DFT results

monoclinic ordered Cs$_{2}$S$_{0.5}$Te$_{0.25}$Se$_{0.25}$ [C2/m] by DFT-PBEsol (remark: doubtful: it relaxed to a cell whose proportions differ from the given one's by over 8%) → computed band-gap energy 1.88 eV
rhombohedral HfTa$_{2}$NbC$_{4}$(11$\bar{2}$0) surface [R3m], 4.8-Å-thick slab by HISS → computed band-gap energy 0.00 eV